Computed values

| crystal | space group | functional | remark | result |
|---|---|---|---|---|
| ZrNbSi4C6 | Pmm2 | mTASK | - | density of states within about 0.4 eV of the Fermi level 0.159 states/eV per atom |
| Ba4GaTaO8 | Cmmm | LDA | doubtful: it includes the strain energy of another functional's geometry | energy of formation -3.05 eV/atom |
| NiSnBiSb | Pm | PBEsol | - | lattice constant a 7.182 Å; lattice constant b 4.159 Å; lattice constant c 7.691 Å; density 7.346 g/cm³; mean distance to the nearest neighbour 2.566 Å; β of the conventional cell 90.21 ° |
| Ru3Ag2Mn7 | P3m1 | PBEsol | - | density of states within about 0.4 eV of the Fermi level 1.181 states/eV per atom; spin polarisation near the Fermi level -3.32 %; largest spin moment on one atom 0.640 μB |